First-principles data

## Sr2Rh4Sn3Sb [P-4m2], (101)-oriented surface, outermost layer a half-occupied layer of Sr, subsurface RhSb and, on the other side, outermost layer a half-occupied layer of Sr, subsurface RhSn
r2SCAN meta-GGA results
average surface formation energy: 1.07 J m-2
average tensile surface stress (τ_11 + τ_22)/2: 1.3 N/m

## FeSi-type ZrSb, (100)-oriented surface, outermost layer ZrSb, subsurface ZrSb
r2SCAN meta-GGA results
E_vac − E_F: 4.06 eV